Sr2AsBr [No. 141] by r²SCAN → c33 41.16 GPa, c44 16.70 GPa, Poisson's ratio (Hill) 0.224, aggregate compressional wave velocity VP 3.775 km/s, polycrystalline transverse sound velocity 2.253 km/s, elastic Debye temperature θD 231.9 K
CuC2NH2Br [No. 2], 2D sheet, 2-layer stack by TASK → E_vac − E_CBM 3.29 eV
Ba2IrZn6 [P-3m1] by PET-OMat-S (machine-learned potential) (remark: doubtful: it relaxed to a cell whose proportions differ from the given one's by over 8%) → atomic volume 24.4 Å3/atom
alpha-AgGaO2 [R-3m], Sb substituting for Ga, 1 in 7 by r²SCAN (remark: doubtful: two programs disagree under PBEsol) → energy of substitution 3.27 eV
Ag4Cu [No. 12], (1 0 0) surface plane, film thickness 9.4 Å by LDA → N(E) within ~0.2 eV of EF 0.279 states/eV per atom
Fe4RhNi3 [No. 51] by PBEsol → lattice constant a 8.216 Å, length of lattice vector b 5.039 Å, cell length c 4.352 Å
ScPdNiGa [No. 216], Ti_Sc, 1 in every 8 substituted by HSE06 → N(E) within ~0.4 eV of EF 0.436 states/eV per atom
WCrB [No. 71], (1 0 0) surface plane, film thickness 4.6 Å by PBEsol → surface energy 4.31 J m⁻²
CdZn2Te3 [Cmc21], (100) surface, 6.6 Å film by GW (G0W0 from r²SCAN) → computed band gap 3.84 eV
FeCoPt [No. 107], (1 1 0) surface plane, film thickness 9.5 Å by LDA (remark: doubtful: it includes the strain energy of another functional's geometry) → surface energy 2.69 J m⁻²
calcium metastannate, thin (110)-oriented layer, ~12 Å thick, indexed on the ordered crystal's axes, outermost Ca replaced by Pb by HISS → computed band gap 3.97 eV
Ta5NbAs3P3 [No. 156], V_As⁰ (site 2 of 3), supercell size: 36 atoms by r²SCAN+D3(BJ) → N(E) within ~0.4 eV of EF 0.253 states/eV per atom
Sc4TiIr5 [No. 123], (1 0 1) surface plane, film thickness 12.2 Å by r²SCAN → N(E) within ~0.2 eV of EF 0.514 states/eV per atom
CdHg4SSe4 [No. 119], (1 0 0) surface plane, film thickness 4.3 Å by r²SCAN+SOC (remark: doubtful: it includes the strain energy of another functional's geometry) → surface energy 0.19 J m⁻²
Zr2InAl [No. 123] by HISS → computed band gap 0.00 eV
Sc3PdGa2, thin (101)-oriented layer, around 9 Å thick, {310} surface in the parent cubic setting by HSE06 → computed band gap 0.00 eV